* monoclinic hafnium oxide in P2<sub>1</sub>/c, Si<sub>Hf</sub>–In<sub>Hf</sub> center, charge 0, spin 1/2, about C1 symmetry, nucleus: Hf with 7 O at 2.05 to 2.23 Å, 3.1 Å from the atom with the most spin: PBEsol on HSE06 geometries (remark: a lower, rearranged state exists; the isotropic part lacks core polarization) A<sub>iso</sub>(¹⁷⁷Hf) -7.98 MHz, axial part (A∥ − A<sub>iso</sub>)/2 of the ¹⁷⁷Hf hyperfine tensor -0.36 MHz